| compound | symmetry | case | theory | remark | effective (Arrhenius) formation energy at 300 °C (stoichiometric crystal) [eV] | effective (Arrhenius) formation energy at 300 °C (0.2 at.% excess Si) [eV] | effective (Arrhenius) formation energy at 300 °C (0.2 at.% excess W) [eV] |
|---|---|---|---|---|---|---|---|
| tungsten disilicide | I4/mmm | Si vacancy | r²SCAN + dilute-defect thermodynamics | this method missed its lab check on diffusion in compounds; may not be converged with the cell's size | 2.01 | 3.02 | 0.27 |